Calculated properties

Q: What does DFT-PBEsol give for randomly placed Ir atoms on Ti sites in TiSi2 [Fddd] (2.9 per 100 lattice sites, or 9% of the Ti sites)?
A: The typical dNN(Ir–Ir) is 4.38 Å, the typical shortest Ir–Ti distance for each Ir atom is 3.14 Å, the typical shortest Ir–Si distance for each Ir atom is 2.51 Å, the typical dNN(Ti–Ti) is 3.15 Å, the typical shortest Ti–Si distance for each Ti atom is 2.52 Å and the typical dNN(Si–Si) is 2.50 Å.